Calculated properties

Crystal  System  Functional  Remark  Result
(CH3)2NNH2(ads) → CH3N(CH2)NH2(ads) + H(ads) on Ir(111) at a Cl precoverage of 7.8 nm⁻²  lateral cell area: 1.03 nm²  harmonic transition-state theory on r2SCAN+rVV10//rev-vdW-DF2  the same calculation in rev-vdW-DF2 missed its lab check on clean surfaces' barriers; the search may have missed a lower arrangement of the layer; any barrier to entering the layer is left out; may be too fast, as any rise to the separated fragments isn't counted  log10 of the reaction probability per collision from the gas (300 °C, if the layer doesn't block it) -0.1
Cu(acac)2* ⟶ Cu(acac)* + acac* over Al-terminated θ-CuAl2(001) at a precoverage of 3.8 CH3 nm⁻²  1.83 nm² cell, acac: acetylacetonate  harmonic transition-state theory on RPBE//rev-vdW-DF2  the surface itself rearranges; the search may have missed a lower arrangement of the layer; may be too fast, as any rise to the separated fragments isn't counted  log10 of the reaction probability per collision from the gas (300 °C, if the layer doesn't block it) -1.3
the reaction MoCp2Cl2* → Mo(cyclo[CCHCHCHCH])CpCl2* + H* on Mo(110) precovered with 3.4 C2H5 per nm²  1.75 nm² cell  harmonic transition-state theory on rev-vdW-DF2  this method missed its lab check on clean surfaces' barriers; any barrier to entering the layer is left out; may be too fast, as any rise to the separated fragments isn't counted; further bonds break past the saddle  log10 of the reaction probability per collision from the gas (300 °C, if the layer doesn't block it) 0.0
reaction CoCp(CO)2* → Co(cyclo[CCHCHCHCH])(CO)2* + H* on Co/Si-terminated CoSi(100) precovered with 2.6 N(CH3)2 per nm²  lateral cell area: 1.56 nm²  harmonic transition-state theory on optB88-vdW//rev-vdW-DF2  the same calculation in rev-vdW-DF2 missed its lab check on clean surfaces' barriers; may be too fast, as any rise to the separated fragments isn't counted  log10 of the reaction probability per collision from the gas (300 °C, if the layer doesn't block it) 0.0
splitting of surface-bound (CH3)3CNH2 into surface-bound CH3C(CH2)(CH3)NH2 and H on the rhodium (111) surface already carrying 1.9 ethylcyclopentadienyl ligands per square nanometer  lateral cell area: 1.57 nm²  harmonic transition-state theory on r2SCAN+rVV10//rev-vdW-DF2  the same calculation in rev-vdW-DF2 missed its lab check on clean surfaces' barriers; any barrier to entering the layer is left out; the slab's lower magnetic state isn't used; may be too fast, as any rise to the separated fragments isn't counted  log10 of the reaction probability per collision from the gas (300 °C, if the layer doesn't block it) -0.2
reaction AlH2(EtCp)* → AlH(EtCp)* + H* on Al/Ru-terminated RuAl(110)  -  harmonic transition-state theory on rev-vdW-DF2  this method missed its lab check on barriers  log10 of the reaction probability per collision from the gas (300 °C) 0.0
Ti(CH3)Cl3(ads) → Ti(CH3)Cl2(ads) + Cl(ads) on Al-terminated Al3Ti(110), CH3-precovered at 7.1 nm⁻²  lateral cell area: 1.4 nm²  harmonic transition-state theory on rev-vdW-DF2  this method missed its lab check on clean surfaces' barriers; the layer has a lower arrangement that the search missed; the surface itself rearranges; the layer rearranges into a higher form than its reference, and a lower one may exist; the search may have missed a lower arrangement of the layer; the layer is metastable; a lower path may have been missed; only an estimate, as no saddle converged; may be too fast, as any rise to the separated fragments isn't counted  log10 of the reaction probability per collision from the gas (300 °C, if the layer doesn't block it) -16.1
reaction H2* → 2 H* on Ru(0001) precovered with 0.6 cymene per nm²  1.59 nm² cell, cymene: p-cymene  harmonic transition-state theory on RPBE//rev-vdW-DF2  any barrier to entering the layer is left out  log10 of the reaction probability per collision from the gas (300 °C, if the layer doesn't block it) -0.1
Si3H8* → SiH3SiHSiH3* + H* on NiSi(111), Ni/Si termination, 1.9 OCH(CH3)CH2NMe2 per nm² precoverage  1.54 nm² cell, dmap: 1-dimethylamino-2-propoxide  harmonic transition-state theory on optB88-vdW//rev-vdW-DF2  the same calculation in rev-vdW-DF2 missed its lab check on clean surfaces' barriers; the layer has a lower arrangement that the search missed; any barrier to entering the layer is left out  log10 of the reaction probability per collision from the gas (300 °C, if the layer doesn't block it) -0.1
reaction NiCp(NO)* → Ni(Cp)* + NO* on Al/Ni-terminated NiAl(110) precovered with 22.4 Ni per nm²  lateral cell area: 0.94 nm²  harmonic transition-state theory on RPBE//rev-vdW-DF2  the surface itself rearranges; the layer rearranges into a higher form than its reference, and a lower one may exist; may be too fast, as any rise to the separated fragments isn't counted  log10 of the reaction probability per collision from the gas (300 °C) 0.0
SiH2Br2* → SiHBr2* + H* on the Sc/Si-terminated ScSi(010) surface (lattice constants c < a < b)  -  harmonic transition-state theory on rev-vdW-DF2  this method missed its lab check on barriers; it probably has a faster way to split; further bonds break past the saddle  log10 of the reaction probability per collision from the gas (300 °C) 0.0
the reaction SiH2I2* → SiH2I* + I* on Si-terminated Mo3Si(110) precovered with 3.0 CO per nm²  1.35 nm² cell  harmonic transition-state theory on optB88-vdW//rev-vdW-DF2  the same calculation in rev-vdW-DF2 missed its lab check on clean surfaces' barriers  log10 of the reaction probability per collision from the gas (300 °C, if the layer doesn't block it) 0.0
Si3H8(a) → SiH3SiHSiH3(a) + H(a) on Si-terminated TaSi2(10-12) predosed to a coverage of 15.7 F atoms/nm²  lateral cell area: 1.53 nm²  harmonic transition-state theory on r2SCAN+rVV10//rev-vdW-DF2  the same calculation in rev-vdW-DF2 missed its lab check on clean surfaces' barriers; the layer has a lower arrangement that the search missed; the surface itself rearranges; counts from the reactant's rearranged layer; the top may be too high, as its layer is in a higher form than the reactant's; the search may have missed a lower arrangement of the layer; may include a further rebuilding of the surface  log10 of the reaction probability per collision from the gas (300 °C, if the layer doesn't block it) -11.1
reaction Ni(CH2CHCH2)(Cp)* → Ni(CH2CHCH)(Cp)* + H* on Ni-terminated δ-Ni2Si(100) (axes b < a < c) precovered with 1.9 CH2CHCH2 per nm²  lateral cell area: 1.05 nm²  harmonic transition-state theory on rev-vdW-DF2  this method missed its lab check on clean surfaces' barriers; the layer rearranges into a higher form than its reference, and a lower one may exist; may be too fast, as any rise to the separated fragments isn't counted  log10 of the reaction probability per collision from the gas (300 °C, if the layer doesn't block it) 0.0
Si3H8(ads) → SiH3SiH2SiH2(ads) + H(ads) on Si-terminated NiSi2(111), CH2CHCH2-precovered at 5.2 nm⁻²  lateral cell area: 1.15 nm²  harmonic transition-state theory on r2SCAN+rVV10//rev-vdW-DF2  the same calculation in rev-vdW-DF2 missed its lab check on clean surfaces' barriers; the layer has a lower arrangement that the search missed; the surface itself rearranges; the search may have missed a lower arrangement of the layer; the barrier may be too low, as DFT didn't follow the whole path  log10 of the reaction probability per collision from the gas (300 °C, if the layer doesn't block it) -16.7
reaction AlH3(N(CH3)3)* → AlH2(N(CH3)3)* + H* on Al-terminated γ-TiAl(110) precovered with 8.8 CH3 per nm²  lateral cell area: 1.37 nm²  harmonic transition-state theory on r2SCAN+rVV10//rev-vdW-DF2  the same calculation in rev-vdW-DF2 missed its lab check on clean surfaces' barriers; the surface itself rearranges; counts from the reactant's rearranged layer; the search may have missed a lower arrangement of the layer; may include a further rebuilding of the surface; the layer is metastable; the slab's lower magnetic state isn't used; may be too fast, as any rise to the separated fragments isn't counted  log10 of the reaction probability per collision from the gas (300 °C, if the layer doesn't block it) 0.0
HCl* → Cl* + H* on NbSi2(10-12), Si termination, O precoverage 13.7 nm⁻²  lateral cell area: 1.53 nm²  harmonic transition-state theory on optB88-vdW//rev-vdW-DF2  the same calculation in rev-vdW-DF2 missed its lab check on clean surfaces' barriers; the layer has a lower arrangement that the search missed; the surface itself rearranges; counts from the reactant's rearranged layer; the top may be too high, as its layer is in a higher form than the reactant's; may include a further rebuilding of the surface; a lower path, on which other bonds change too, may exist; any barrier to entering the layer is left out; no saddle, as the path falls straight to the products  log10 of the reaction probability per collision from the gas (300 °C, if the layer doesn't block it) -0.4
dissociation of Al(Me-amd)(CH3)2* into Al(CH3)2* and Me-amd* on Cu(111)  Me-amd: N,N'-dimethylacetamidinate  harmonic transition-state theory on optB88-vdW//rev-vdW-DF2  the same calculation in rev-vdW-DF2 missed its lab check on barriers  log10 of the reaction probability per collision from the gas (300 °C) -1.6